Computed values

r2SCAN+rVV10 with HSE06 band edges predicts that Se vacancy in In3AsSe6 (P-1) (site 2i at 0.26 0.95 0.09) (remark: further charges may be stable) has a zero phonon line (electron capture at charge +1) of 1.06 eV, a relaxation energy (electron capture at charge +1) of 0.55 eV, a mean phonon energy (electron capture at charge +1) of 14 meV, a lower bound on the Huang Rhys factor (electron capture at charge +1) of 40.2, a classical barrier to nonradiative capture (electron capture at charge +1) of 0.12 eV and an emission peak if radiative (electron capture at charge +1) of 0.51 eV.